{"compound": "ordered Ta0.5Nb0.5C(11-20) surface", "space_group": "R-3m", "system": "4.7 Å thick film", "method": "SevenNet-l3i5 (machine-learned potential)", "E_surf [J m-2]": 2.85}
{"compound": "MoReS2Te2(110) surface", "space_group": "Imm2", "system": "15.1 Å thick film", "method": "r2SCAN meta-GGA", "near-Fermi-level density of states (DOS, window half-width ≈ 0.2 eV) [states/eV per atom]": 0.281}
{"compound": "Fe2CoNi(100) surface", "space_group": "Imm2", "system": "7.4 Å thick film", "method": "GGA-PBE", "mean nearest-neighbor separation [Å]": 2.415, "slab thickness d between the centres of the outermost atoms [Å]": 6.114, "minimum interatomic distance [Å]": 2.354}
{"compound": "CoSn2", "space_group": "I4/mcm", "system": "Bi substituting for Sn, 1 in 16", "method": "MACE-MPA-0 (machine-learned potential)", "ΔE_sub [eV]": 0.60}
{"compound": "ordered In0.5Ga0.5Se0.5Te0.5", "space_group": "Cm", "system": "nanosheet, layer number N = 1", "method": "HSE06@PBE", "computed band gap [eV]": 1.96}
{"compound": "Pd2GeSi", "space_group": "Pmc21", "method": "GGA-PBE", "mean atomic volume [Å^3/atom]": 15.8}
{"compound": "Ni2TlSe2(101) surface", "space_group": "I4/mmm", "system": "11.0 Å thick film", "method": "GGA-PBE", "work function [eV]": 4.77}
{"compound": "Y2TaSbO8", "space_group": "P2", "method": "GGA-PBE", "volumetric mass density [g/cm^3]": 6.609, "mean nearest-neighbor separation [Å]": 2.004, "cell parameter a [Å]": 5.154, "b-axis lattice constant [Å]": 5.593, "unit-cell edge length c [Å]": 5.338, "β angle of the conventional unit cell [degrees]": 96.47}
{"compound": "rock-salt CsCl", "space_group": "Fm-3m", "system": "(110) surface, 14.6 Å film", "method": "PET-MAD-S 1.6 (machine-learned potential)", "E_surf [J m-2]": 0.23}
{"compound": "SiO2(110) surface", "space_group": "I-4", "system": "6.2 Å thick film", "method": "PET-OMat-S+D3(BJ) (machine-learned potential)", "E_surf [J m-2]": 1.70, "lab value": "SiO2 (phase not stated): mean surface energy 0.287 J/m²"}
{"compound": "HfSnSe4", "space_group": "P2/m", "method": "PBE+D3(BJ)", "near-Fermi-level density of states (DOS, window half-width ≈ 0.2 eV) [states/eV per atom]": 0.224}
{"compound": "BeCdSSe(11-20) surface", "space_group": "R3m", "system": "3.9 Å thick film", "method": "TPSS", "E_vac − E_CBM [eV]": 3.24}
{"compound": "BiSbSeTe2", "system": "nanosheet", "method": "GGA-PBE", "ionization potential [eV]": 5.20}
{"compound": "ordered Ge0.5SiSn0.5C", "space_group": "Cm", "method": "PET-OMAD-S (machine-learned potential)", "bulk modulus B0 [GPa]": 130}
{"compound": "K2PdCl6", "space_group": "Fm-3m", "system": "S substitutional on Cl, 4.17% S doping", "method": "GGA-PBE", "total magnetic moment per cell [μ_B]": 1, "highest spin moment of any atom [μ_B]": 0.514}
{"compound": "AsPNb2O8", "space_group": "Pc", "method": "GGA-PBE", "remark": "doubtful: it includes the strain energy of another functional's geometry", "formation energy per atom [eV/atom]": -2.06}